Computed values

r2SCAN meta-GGA run on KAgHfTe₂S in #62 finished: V/N = 28 Å^3/atom
r2SCAN meta-GGA run on Ti₅TaO₃ in #157 finished: ΔHf = -1.8 eV/atom
r2SCAN meta-GGA run on YAc₈Sc₇O₂₄(11̄0) surface in #2 finished: surface formation energy = 1.2 J m⁻²
r2SCAN+rVV10 run on Ta₂VSe₂S₄ in #8 finished: shear modulus μ = 28 GPa, E = 71 GPa
r2SCAN meta-GGA run on Li₃Zn₂Be₂Al₃S₁₀ in #4 finished: stabilisation energy of the self-trapped hole relative to the delocalised hole = 0.14 eV, energy of the self-trapped hole level above the valence band maximum = 1.02 eV
r2SCAN meta-GGA run on TiNbB₂ in #63 finished: ΔHf = -0.8 eV/atom
r2SCAN meta-GGA run on Mn₄Fe₃Ga₂(011̄) surface in #2 finished: surface formation energy = 1.7 J m⁻²
r2SCAN+rVV10 run on Cs₂BeSiTe₄ in #5 finished: mass per unit volume = 4.50 g/cc, E_compound − E_competing phases = 0 meV/atom, cohesive energy Ec = 3.28 eV/atom
PBE0 run on Tl2OsO6 in P42/mnm finished: V/N = 13 Å^3/atom
r2SCAN meta-GGA run on NiRh₂O₆ in #136, V_O⁰, under oxygen-rich conditions finished: E_form = 2.2 eV
r2SCAN meta-GGA run on NaSrPaZrO₆ in #7 finished: bulk modulus B0 = 122 GPa
r2SCAN meta-GGA run on Zr₆RuO(102) surface in #2 finished: surface formation energy = 1.8 J m⁻²
r2SCAN meta-GGA run on Na₁₄Li in #87, single copper impurity atom finished: Cu solution energy E_sol = 1.12 eV, solution energy of Cu referenced to its chemical potential at saturation = 1.19 eV, change in crystal volume on incorporating a single copper impurity = -30.4 Å^3, change in heat of solution ΔH_sol on going from the elemental reference to saturation = 0.07 eV
r2SCAN meta-GGA run on HfTiPbN in #187 finished: ΔHf = -1.0 eV/atom
the study of doping limits (r2SCAN+rVV10, against HSE06's band edges) run on RbPbBr₃ in #63 finished: EF − EV at the p-type doping limit = 0.02 eV, n-type doping limit below the conduction band minimum = 0.95 eV
r2SCAN meta-GGA run on NbIr in #123 finished: bulk modulus B0 = 276 GPa [measured: bulk modulus 301 GPa (CuAu type)]
r2SCAN meta-GGA run on ReC₁₂As₃N₁₂F₃₂(012) surface in #1 finished: surface formation energy = 0.0 J m⁻²
r2SCAN+U run on SrMn(PO₄)₂ in #12, element: O finished: energy to create one oxygen vacancy on a crystal facet = 0.62 eV
r2SCAN+rVV10 run on CuNbF₈ in #2 finished: mass per unit volume = 4.00 g/cc, E_compound − E_competing phases = 142 meV/atom, cohesive energy Ec = 4.35 eV/atom
r2SCAN+rVV10 run on CsRbPdGe₂(100) surface in #132 finished: surface formation energy = 0.2 J m⁻²
r2SCAN meta-GGA run on Mn₅Ge₂Si in #63 finished: ΔHf = -0.3 eV/atom
HSE06 hybrid DFT run on GaAl₂P₃ in #36 finished: calculated direct band gap = 2.85 eV
r2SCAN meta-GGA run on LiRhZnGe(110) surface in #216 finished: ΔE_ads of undissociated H₂ at the r²SCAN level = -0.06 eV
r2SCAN meta-GGA run on CuNi2S4 in Fd-3m finished: largest atom-resolved magnetic moment = 0.51 μ_B, μ_0M_s = 0.11 T, magnitude of the spin polarisation P at the Fermi energy = 91 %, E(lowest non-FM order) − E(FM) = 17 meV per magnetic atom